PBE0-D3(BJ)//ωB97X-D3(BJ) gives GaFBr → GaF + Br (gas phase) (remark: not checked against measurements) a bond strength (BDE, 0 K) of 1.45 eV.

optB88-vdW//r2SCAN+rVV10 predicts that the reaction MoO2Cl2 → MoO2Cl* + Cl* at a full inhibitor layer of aniline (bound by aniline → aniline*; 0.9 per nm²) on amorphous Al2O3 with 7.2 F per nm² (1.11 nm² cell) (remark: not checked against measurements; from a constrained structure, not a true saddle; one patch of a glass that a learned potential made; the constraint may raise the top; the slab has a lower form) has an apparent barrier (transition state vs. separated reactants) of -0.35 eV and a surface reaction barrier starting from the adsorbed state of 0.63 eV.

PBEsol Born charges gives the cell's unreacted O-H bonds (2, held in place) around the step O-H* + MoO2Cl2 → O-MoO2Cl* + HCl on Si(100)-(2×1), with one OH and one H on each dimer, and every OH on the same side of the row (1.2 nm² cell) (remark: not checked against measurements; the product may have lower forms; rough, from few k-points) a combined infrared band strength of their stretches following the step, for polarisation normal to the surface of 26 km/mol.

ωB97M-V/SMD//B3LYP-D4 with 12 explicit outer waters gives the complexation equilibrium [CoCl(H2O)5]²⁺ + Cl⁻ ⇌ [CoCl2(H2O)4]⁺ + H2O in water (remark: this method missed its lab check; the method's mean absolute error on like measurements is 1.8 log units) a log10 of the complex formation constant at 25 °C of -0.6 and a ΔG° of reaction at 25 °C of 3.7 kJ mol⁻¹.

ωB97M-V without VV10//ωB97X-D3(BJ) predicts that gaseous GaF3(C2H4) (name: (ethylene)trifluorogallium) (remark: not checked against measurements) has a mean electronic polarisability at zero frequency of 7.54 Å3.

HSE06 on r2SCAN geometries predicts that an O atom (bonded to 1 In and 2 Zn; 1.58 Å from the defect) at interstitial H (charge -1; as a hydroxyl; nearest metals Ga at 2.4 Å, Zn at 2.5 Å, In at 2.5 Å, Zn at 3.0 Å and In at 3.0 Å) in low-density amorphous structure of InGaZnO4 at 4.75 grams per cubic centimetre (remark: such values missed their lab check; a learned potential made the glass; it may ionize in a larger cell; metals trap two of the electrons, and in HSE06 such forms are almost never as stable as charge +1) has a C_Q(¹⁷O) of 3.93 MHz.

transition-state theory on r2SCAN+rVV10 gives the reaction WF4* → WF3* + F* (further dissociation; following WF6 → WF5* + F* and then WF5* → WF4* + F*; the grafted W is bonded to three Ru of the surface) on clean Ru(0001) (slab model with a 1.01 nm² lateral cell) (remark: not checked against measurements) a log10 of the rate constant in s⁻¹ at 100 °C of -1.2, a log10 of the rate constant in s⁻¹ at 200 °C of 1.9, a log10 of the rate constant in s⁻¹ at 300 °C of 3.8 and a log10 of the rate constant in s⁻¹ at 400 °C of 5.2.

transition-state theory on optB88-vdW//r2SCAN+rVV10 gives the reaction O-H* + Hf(OtBu)4 → O-Hf(OtBu)3* + tBuOH (Hf(OtBu)4 = tetrakis(tert-butoxo)hafnium) at a full inhibitor layer of (dimethylamino)trimethylsilane (bound by SiMe3(NMe2) + H* → SiC3H9* + C2H7N; 2.5 per nm²), less one molecule per cell, on amorphous HfO2 with 6.7 OH per nm² (1.19 nm² cell, gas at 10 Pa) (remark: not checked against measurements; crowded by its periodic images; one patch of a glass that a learned potential made; with estimated vibrations) a log10 of the net rate per site in s⁻¹ at 150 °C, ignoring competing reactions of -7.5, a log10 of the net rate per site in s⁻¹ at 250 °C, ignoring competing reactions of -5.8 and a log10 of the net rate per site in s⁻¹ at 350 °C, ignoring competing reactions of -6.0.

r2SCAN on r2SCAN+rVV10 geometries predicts that a Sn atom (in C6H18N3O3Sn; bonded to 3 N, and to O of the surface) of the adsorbed product of the step O-Sn(NMe2)3* + O3 → O-Sn(NMe2)2(NMeCH2-OOOH)* (earlier: Sn(NMe2)4 binds at O-H and loses NMe2 as HNMe2) on α-cristobalite SiO2(101) with 4.9 single silanols per nm² (coverage 0.61 per nm²) (remark: the product may have lower forms) has a net Bader charge of the tin atom in the ground state of 2.17 e, a net Bader charge of the core-ionized tin atom, core-hole charge included of 2.39 e and an adsorbate Bader electron gain in the core-hole state (overstates charge transfer) of 0.17.

harmonic transition-state theory on r2SCAN+rVV10//rev-vdW-DF2 gives the elementary step CHC* → C2* + H* on the Si-terminated (011) surface of PtSi (axes b < a < c) (remark: the same calculation in rev-vdW-DF2 missed its lab check on barriers) a log10 k_fwd (s⁻¹) at 200 °C of -7.3, a log10 k_fwd (s⁻¹) at 300 °C of -3.9, a log10 k_fwd (s⁻¹) at 400 °C of -1.5 and a log₁₀(k_−1/s⁻¹), reverse step, per site with θ = 1 for each reacting adsorbate, T = 300 °C of 2.9.

PBE0-D3(BJ)//ωB97X-D3(BJ) gives the gas-phase dissociative ionization e⁻ + Zr(MeCp)2(OMe) → Zr(MeCp)(OMe) + MeCp⁺ + 2 e⁻ (remark: not checked against measurements; a ground state's spin is unsure) a 0 K thermochemical threshold energy of 12.20 eV.

r2SCAN+rVV10 gives a vertical heterostructure of one GaS monolayer on one polar α-In2Se3-type Ga2S3 monolayer (commensurate 1×1 on 1×1 cell with the polar layer strained, its dipole moment away from GaS, contact on its octahedrally coordinated side) (remark: not checked against measurements) a binding energy between the layers of 16.07 meV Å⁻², a distance from the top atomic plane of the lower layer to the bottom atomic plane of the upper layer of 3.150 Å, an electrostatic potential jump across the slab, top minus bottom vacuum of -1.579 V and a charge transfer in electrons from the polar layer to GaS of -0.62 ×10¹² cm⁻².

r2SCAN-D4//PBE0-D3(BJ) predicts that the gas-phase reaction TiH(OtBu)3 → Ti(OtBu)2 + tBuOH (remark: not checked against measurements) has a 298 K reaction enthalpy of 304.0 kJ mol⁻¹.

r2SCAN-D4//ωB97X-D3(BJ) gives the ligand redistribution Ga(CH3)3(g) + BH3(g) → GaH(CH3)2(g) + BH2CH3(g) (remark: not checked against measurements) a ΔHr(T = 298 K) of -27.0 kJ mol⁻¹.

ωB97M-V/SMD//B3LYP-D4 predicts that neutral hydrolysis of the Ge-F bond of [GeF4-F]⁻ in water (in neat water with 3 additional explicit waters, associative route) (remark: this method missed its lab check) has a relative electronic energy of the product complex (separated reactants set to zero) of -50.3 kJ mol⁻¹.

HSE06 predicts that interstitial O in α-AlF3 (R-3c) (remark: a lower state may be missing; this method missed its lab check on levels) has an emission linewidth at 300 K for hole capture by the -1 charge state of 1.21 eV.

HSE06 + a hydrogenic model with r2SCAN's band mass gives Cl on O's site in anatase TiO2 (I41/amd) (remark: the host's gap is unsure; this method missed its lab check) a (+/0) charge transition level above the VBM of 3.68 eV and a (+/0) charge transition level below the CBM of 0.00 eV.

PW6B95-D3(BJ)//ωB97X-D3(BJ) predicts that the gas-phase reaction MoOCl4 + cyclo[OSiH2OSiH2OSiH2] → MoO(OSiH2OSiH2OSiH2Cl)Cl3 (second reactant: a molecular model of a siloxane ring of three Si; surface modeled: silica) (remark: not checked against measurements) has a Δ‡H at 298 K (singlet PES, referenced to separated reactants) of 57.7 kJ mol⁻¹.

ωB97M-V//ωB97X-D3(BJ) gives the gas-phase dissociation SnCl3(NEt2)⁻ → SnCl3 + NEt2⁻ (remark: not checked against measurements) a ΔE_diss(0 K) of 3.76 eV.

r2SCAN+rVV10 gives an otherwise bare In2O3(111) slab in the bixbyite structure carrying 10.1 adsorbed HCl per nm² (periodic surface cell, 1.78 nm² in area) (remark: a rebuilt layer, which a real surface needn't reach; from a provisional projection) a bond-averaged Cl-In ICOHP for added Cl atoms with In coordination number 1 of -5.27 eV and an average Cl–In ICOBI of added Cl atoms coordinated to 1 In of 0.75.

r2SCAN+rVV10 gives monoclinic (P21/c) HfO2 with La on 6.25% of the cation sites and Mo on 3.12% of the cation sites (stress-free, one quasi-random Hf29La2MoO64 cell) a Q_Bader(La), mean of 2.14 e, a Q_Bader(Hf), mean of 2.72 e, a Q_Bader(Mo), mean of 2.84 e and a Q_Bader(O), mean of -1.34 e.

HSE06 (partly with r2SCAN force constants) + T-matrix and Boltzmann transport gives In on a lattice site in cubic diamond (carbon) (defects of charge -1 at 1 × 10²⁰ cm⁻³, no scattering by free electrons or holes) (remark: the same calculation in r2SCAN missed its lab check on dopants that give free carriers; from a small supercell, whose images affect the defect strongly) a defect contribution to the mean phonon scattering rate at 4 THz of 9.0 ns⁻¹, a defect contribution to the mean phonon scattering rate at 6 THz of 990 ns⁻¹, a defect contribution to the mean phonon scattering rate at 8 THz of 140 ns⁻¹, a defect contribution to the mean phonon scattering rate at 12 THz of 62 ns⁻¹, a defect contribution to the mean phonon scattering rate at 16 THz of 110 ns⁻¹ and a defect contribution to the mean phonon scattering rate at 24 THz of 120 ns⁻¹.

ωB97M-V/SMD//B3LYP-D4 with 12 explicit outer waters predicts that the aqueous [Ru(N2H4)(H2O)5]³⁺ ion (octahedral, doublet, ligand bound by 1 amine N; ligand, in any protonation state: hydrazine) has a total outer-water charge (IAO) of 0.82 e.

rev-vdW-DF2 predicts that Cl substituting for Zr in an isolated β-ZrNCl monolayer (remark: the same atoms are lower as another defect; an unsure charge correction; such values missed their lab check) has a (2+/+) charge transition level above the VBM of -0.35 eV, a (2+/+) charge transition level below the CBM of 2.26 eV and a charge-state transition energy E(+2/+1) on the absolute vacuum scale of -7.23 eV.

HISS gives an As DB [one Al, one Ga, one In back-bonded] near the Al2O3/As-terminated In0.5Ga0.5As(001) interface (0.8 Å into the In0.5Ga0.5As from interface 2, the lower As-terminated (001) face of In0.5Ga0.5As against Al2O3, Fermi level at the VBM of In0.5Ga0.5As, against H2 molecules) (remark: one site in one model; the defect moves or rebonds away from this site; not checked against measurements) a formation energy of the defect in charge state +1 relative to the same site passivated by hydrogen of -0.22 eV.

CCSD(T)//PBE0-D3(BJ) gives the gas-phase reaction AlCl2(NiPr2) → AlHCl2 + iPrN=CMe2 (remark: not checked against measurements) a 298 K reaction enthalpy of 155.3 kJ mol⁻¹.

a collision-limit estimate on r2SCAN-D4//PBE0-D3(BJ) predicts that the gas-phase reaction Fe(CO)4 → Fe(CO)3 + CO (remark: not checked against measurements; a ground state's spin is unsure) has an upper-limit estimate of log10(k∞ / s⁻¹) at T = 200 °C of 0.0, an upper-limit estimate of log10(k∞ / s⁻¹) at T = 300 °C of 3.1 and an upper-limit estimate of log10(k∞ / s⁻¹) at T = 400 °C of 5.4.

HSE06 on r2SCAN geometries gives an O vacancy (charge +1; the missing O was bonded to 3 Ga; nearest metals Ga at 1.9 Å, Ga at 2.1 Å, Ga at 2.2 Å, Zn at 2.9 Å and Ga at 3.0 Å) in amorphous Ga-Zn oxide (Ga:Zn = 5:1) (remark: not checked against measurements; a learned potential made the glass; it may ionize in a larger cell; this form is never the stable one in HSE06) an rms width of the whole ESR spectrum from In, Ga and H hyperfine coupling of 76.9 mT, an overall ESR hyperfine broadening from In, Ga and H nuclei (standard deviation σ, single dominant nucleus excluded) of 13.5 mT and a participation ratio (PR) of the spin density as a fraction of a roughly 170-atom cell of 0.048.

rev-vdW-DF2 predicts that P in place of one Ni atom 3.4 Å below the ferromagnetic Ni(100) surface has a signed vertical distance of P above the clean slab's top atoms of -3.48 Å, a P offset from the lattice site of 0.03 Å, a distance from the phosphorus atom to its nearest nickel neighbor of 2.44 Å, an AIM atomic charge q_P of -0.24 e, a change in the slab's magnetic moment of -2.5 μB and a maximum host-atom displacement of 0.02 Å.

LAK on r2SCAN geometries predicts that an O atom (bonded to 1 In and 2 Ga; 2.54 Å from the defect) at interstitial H (charge -1; as H on metal; nearest metals In at 1.9 Å, Ga at 2.4 Å, In at 2.6 Å, Ga at 2.9 Å and In at 3.0 Å) in indium gallium oxide (amorphous, 2 In per 1 Ga) (remark: such values missed their lab check; a learned potential made the glass; usually not the lowest form at this charge) has a C_Q(¹⁷O) of 5.37 MHz.

RPBE ΔSCF on r2SCAN+rVV10 geometries predicts that an N atom (bonded to 3 C; one of 2 alike) of gaseous tetramethylethylenediamine (tmeda) (isolated molecular species) has an EB(N 1s) (E_vac = 0, calibrated to one experimental line) of 404.53 eV and a N 1s chemical shift referenced to the nitrogen atom bonded to 3 H in the free NH3 molecule of -0.99 eV.

RPBE//rev-vdW-DF2 predicts that the reaction MoO2(NH3)Br* → MoO2Br* + NH3* on Mo/N-terminated β-Mo2N(001) has an activation energy (Ea) relative to the adsorbed reactant state of 0.67 eV.